DFT (PBEsol) predicts that Pb<sub>3</sub>CdSSe<sub>3</sub> [P4mm] (+1% equibiaxial strain in (001)) has a cell volume per atom of 26.7 Å3/atom. mTASK predicts that YAl<sub>2</sub>GaN<sub>4</sub> (yttrium aluminum gallium nitride) [Cmmm] (remark: doubtful) has a hole effective mass (harmonic mean over directions) of 0.593 m0. DFT (r2SCAN) predicts that Ca2Ag2Bi2Se3S3 [Pm] (on the lattice of Sr2Ag2Bi2Se3S3) has a mean distance to the closest neighbouring atom of 2.761 angstrom and an average of the 10 shortest interatomic distances from the Ca site of 3.315 angstrom. HISS predicts that C34H44 [P-1] (at 4.5 GPa) (remark: doubtful) has a hole effective mass (harmonic mean over directions) of 3.329 m0. EAM (force field) predicts that Co<sub>3</sub>Pd intermetallic [P-6m2] has an elastic stiffness c44 of 52.89 GPa, an isotropic Poisson ratio (VRH) of 0.355, a v<sub>L</sub> (polycrystal) of 5.132 km s⁻¹, a speed of sound (shear waves, polycrystal) of 2.431 km s⁻¹ and an elastic-constant Debye temperature T<sub>D</sub> of 353.6 K. MACE-MPA-0 (machine-learned potential) gives Mn<sub>2</sub>Fe<sub>2</sub>Co<sub>3</sub> intermetallic [Cm] a shear modulus (VRH average) of 57.91 GPa, a polycrystalline Young's modulus (Hill) of 149.9 GPa, an isotropic Poisson ratio (VRH) of 0.294, a v<sub>L</sub> (polycrystal) of 4.897 km s⁻¹, a speed of sound (shear waves, polycrystal) of 2.645 km s⁻¹ and an elastic-constant Debye temperature T<sub>D</sub> of 390.4 K. DFT (r2SCAN) predicts that gupeiite (Fe<sub>3</sub>Si) (uniaxial ε_[001] = +2.4%, ε<sub>⊥</sub> = 0) has a calculated electronic band gap of 0.00 eV. Measurements on unstrained Fe3Si (Fm-3m) find a band gap of 0 eV (metallic, no gap). PET-MAD-S 1.6+D3(BJ) (machine-learned potential) gives C12H4I4O2S4 [P-1] a lowest ω<sub>opt</sub>(Γ) (< 0 if imaginary) of 33.53 cm-1. DFT (PBEsol) gives LaHfAgN (lanthanum hafnium silver nitride) [Cmcm] a formation energy from the elements of -1.00 eV per atom. MACE-MPA-0+D3(BJ) (machine-learned potential) gives Sr<sub>3</sub>LaRuZnO<sub>8</sub> [Amm2] (-1.6% equibiaxial strain in (100)) a cell volume per atom of 13.7 Å3/atom. SevenNet-l3i5 (machine-learned potential) predicts that AgCu<sub>2</sub>ZrSe<sub>4</sub> (silver copper zirconium selenide) [I-42m] has a shear modulus (VRH average) of 11.21 GPa, a polycrystalline Young's modulus (Hill) of 31.39 GPa, an elastic stiffness c11 of 57.14 GPa, an elastic stiffness c12 of 45.93 GPa, an elastic stiffness c13 of 49.46 GPa and an elastic stiffness c33 of 73.40 GPa. PET-OMat-S (machine-learned potential) predicts that Ru<sub>2</sub>PdNi<sub>3</sub>GeSi<sub>2</sub> [Ama2] has a cell volume per atom of 12.7 Å3/atom. WC predicts that V<sub>4</sub>Fe<sub>5</sub>Ga intermetallic [P4/mmm] has a density of states within about 0.2 eV of the Fermi energy of 1.084 states/eV per atom, a spin polarization near the Fermi level of 60.07 % and a maximum site-projected spin moment of 0.951 μ_B. GLLB-SC gives Y<sub>6</sub>WS<sub>12</sub> (yttrium tungsten sulfide) [R-3] a hole effective mass (harmonic mean over directions) of 0.678 m0. DFT (r2SCAN) predicts that Mg<sub>4</sub>Pt<sub>2</sub>PdIn intermetallic [R-3m] has a calculated electronic band gap of 0.00 eV. r2SCAN+rVV10 predicts that In<sub>2</sub>GeCl<sub>6</sub> [P-3m1] has a theoretical density of 3.778 g/cm3, a mean distance to the closest neighbouring atom of 2.510 angstrom, a lattice parameter a of 6.758 angstrom, a unit-cell parameter c of 5.722 angstrom and an average of the 6 shortest interatomic distances from the Ge site of 2.306 angstrom.